Crystal; Space group; System; Functional; Remark; Volume [Å^3/atom]
orthorhombic Cs2HgS2; Pbam, No. 55; +2.4% biaxial strain in the (010) plane; LDA; -; 33.3
Hg2MgSeTe2; Imm2; -; PBE; -; 33.6
tetragonal BiCoS3; P4mm, No. 99; -; PET-OMat-S (machine-learned potential); doubtful: it relaxed to a cell whose proportions differ from the given one's by over 8%; 20.4
hexagonal WMo2N3; P-6m2, No. 187; -1% uniaxial strain along [0001]; SevenNet-l3i5 (machine-learned potential); -; 10.2